Compound & Space group & System & Functional & Remark & Formation energy E$_f$ [eV] \\
\hline
Hf$_2$ZrCN$_2$ & No. 164 & neutral O$_{i}$, 24-atom cell, chemical potentials of the pure elements & rSCAN & doubtful: it includes the strain energy of another functional's geometry & -0.86 \\
Ge3SSeTe & P3m1 & neutral Ge-on-S antisite, 24-atom cell, from the pure elements & MACE-MPA-0 (machine-learned potential) & - & 1.01 \\
Mo2CrN3 & P-6m2 & neutral Mo vacancy, 24-atom cell, from the pure elements & MACE-MPA-0 (machine-learned potential) & - & 0.93 \\
CuPt-ordered GaAlAs2 & R3m & neutral As vacancy (next to 3 Al and 1 Ga), 28-atom cell, from the pure elements & SevenNet-l3i5+D3(BJ) (machine-learned potential) & - & 3.31 \\
sodium iron arsenide & No. 129 & neutral V$_{Fe}$, 24-atom cell, chemical potentials of the pure elements & DFT-LDA & doubtful & 0.93 \\
Sn$_3$GeO$_8$ & No. 65 & neutral V$_{Sn}$ (site 2 of 2), 24-atom cell, chemical potentials of the pure elements & SevenNet-0+D3(BJ) (machine-learned potential) & - & 11.86 \\
alpha-LiH$_2$N & No. 82 & neutral V$_{H}$ (site 1 of 2), 32-atom cell, chemical potentials of the pure elements & DFT (PBE) & doubtful: it includes the strain energy of another functional's geometry & 2.28 \\
distrontium copper trioxide & No. 71 & neutral V$_{Sr}$, 30-atom cell, chemical potentials of the pure elements & MACE-MPA-0 (machine-learned potential) & - & 5.57 \\
LuTe$_2$ & No. 129 & neutral V$_{Te}$ (5-fold site), in the tellurium-rich limit, using a cell of 24 atoms & DFT (PBE) & doubtful: it includes the strain energy of another functional's geometry & 3.20 \\
InGa3N4 & P3m1 & neutral Ga vacancy (site 2 of 3), 32-atom cell, from the pure elements & DFT (PBEsol) & - & 7.42 \\
potassium hexafluoroplatinate & No. 147 & neutral H$_{i}$, 27-atom cell, chemical potentials of the pure elements & DFT (PBE) & doubtful: it includes the strain energy of another functional's geometry & 0.40 \\
WN & P3m1 & neutral H interstitial, 36-atom cell, N-rich & DFT (PBEsol) & - & -0.20 \\
Sr3AsBr3 & Pm-3m & neutral As vacancy, 28-atom cell, from the pure elements & PET-OMat-S+D3(BJ) (machine-learned potential) & - & 4.13 \\
2H-tungsten(IV) selenide & - & neutral V$_{Se}$, in the tungsten-rich limit, using a cell of 24 atoms & DFT-LDA & doubtful: it includes the strain energy of another functional's geometry & 2.52 \\
CuAu-I ordered InGaAs2 & P-4m2 & neutral Ga vacancy, 32-atom cell, from the pure elements & MACE-MPA-0 (machine-learned potential) & - & 1.97 \\
alpha-titanium nitride bromide & No. 59 & neutral H$_{i}$, 24-atom cell, chemical potentials of the pure elements & vdW-DF-cx & doubtful: it includes the strain energy of another functional's geometry & 0.37 \\
Cd4Hg2SSe5 & Cm & neutral S interstitial, 36-atom cell, from the pure elements & DFT (r2SCAN) & - & 1.28 \\
MgZn3O4 & P-43m & neutral Cu interstitial, 32-atom cell, from the pure elements & PBE+D3 & doubtful: it includes the strain energy of another functional's geometry & 3.17 \\
TaWSi4 & C2/m & neutral Si vacancy (next to 5 Si, 2 Ta and 3 W), 36-atom cell, from the pure elements & DFT (r2SCAN) & doubtful: it includes the strain energy of another functional's geometry & 2.87 \\
Ga$_8$Se$_5$S$_3$ & - & neutral V$_{Ga}$ (site 1 of 8) in a sheet, 32-atom cell, chemical potentials of the pure elements & PBEsol+D3(BJ) & doubtful: it includes the strain energy of another functional's geometry & 2.59 \\
InGaPAs & No. 1 & neutral As$_{In}$ (next to 3 As and 1 P), 24-atom cell, chemical potentials of the pure elements & r²SCAN+D3(BJ) & doubtful: it includes the strain energy of another functional's geometry & 2.10 \\
Cu$_4$SnP$_{10}$ & No. 160 & neutral V$_{Cu}$ (3-fold site), 30-atom cell, chemical potentials of the pure elements & PET-MAD-S 1.6 (machine-learned potential) & - & 1.10 \\
Si$_4$Ge$_3$C & No. 215 & neutral O$_{i}$, 32-atom cell, chemical potentials of the pure elements & PW91 & doubtful: it includes the strain energy of another functional's geometry & -1.97 \\
Li3PS4 & I-42m & neutral S vacancy, 32-atom cell, from the pure elements & DFT (r2SCAN) & - & 1.93 \\
Ta$_2$TiMoS$_8$ & No. 25 & neutral Mo$_{Ta}$ (site 2 of 2), 24-atom cell, chemical potentials of the pure elements & rev-vdW-DF2 & - & 0.50 \\
MnP-type iron(III) phosphide & No. 62 & neutral N$_{i}$, in the iron-rich limit, using a cell of 32 atoms & DFT (r2SCAN) & doubtful: it includes the strain energy of another functional's geometry & 3.77 \\
Cd$_5$S$_2$SeTe$_2$ & No. 8 & neutral S$_{i}$, 30-atom cell, chemical potentials of the pure elements & DFT (r2SCAN) & - & 0.94 \\
hexagonal pentatantalum trisilicide & No. 193 & neutral N$_{i}$, in the tantalum-rich limit, using a cell of 32 atoms & DFT (r2SCAN) & - & -3.58 \\
In6P3As2Sb & P1 & neutral As interstitial, 24-atom cell, from the pure elements & revTPSS & doubtful: it includes the strain energy of another functional's geometry & 2.36 \\
InAl$_6$P$_7$ & No. 8 & neutral V$_{P}$ (site 5 of 7), 42-atom cell, chemical potentials of the pure elements & DFT-LDA & doubtful: it includes the strain energy of another functional's geometry & 4.36 \\
Ta$_2$WMoSe$_8$ & No. 25 & neutral V$_{Ta}$ (site 2 of 2), 24-atom cell, chemical potentials of the pure elements & vdW-DF-C09 & doubtful: it includes the strain energy of another functional's geometry & 4.59 \\
InAlO$_3$ & No. 194 & neutral Al$_{i}$, 30-atom cell, chemical potentials of the pure elements & DFT (PBEsol) & doubtful & 3.79 \\